First-principles data

STeZn2 in P-4m2, biaxially strained by -1% in the (001) plane by DFT (PBE) => calculated band gap 0.87 eV [observed: unstrained ZnS0.5Te0.5 (alloy): band gap = 2.36 eV]
1T-HfSe2 in P-3m1, +1.2% shear strain between [11-20] and [0001] by DFT (PBE) (remark: doubtful: the gap is so narrow that the bands may be inverted) => electron band mass 0.39 m0
C2PdRb2 in P-3m1, in the unit cell of K2PdC2 by PET-OMat-S+D3(BJ) (machine-learned potential) => bulk modulus K 49 GPa
MoNbS4 in P-6m2 by PBE+D3(BJ) => volume per atom 18.0 Å^3/atom